First-principles data

Task: estimate the r2SCAN result for sillimanite (Al2SiO5).
Answer: shear modulus 94 GPa and Young's modulus 239 GPa
Experimentally, it has a shear modulus of 95.1 GPa (sillimanite, single crystal, Voigt average of single-crystal stiffnesses, Brillouin scattering) and a Young's modulus of 236 GPa (sillimanite, single crystal, isotropic average).

Task: estimate the r2SCAN+rVV10 result for Zr4YN6 [Cmcm, no. 63].
Answer: shear modulus 130 GPa and Young's modulus 326 GPa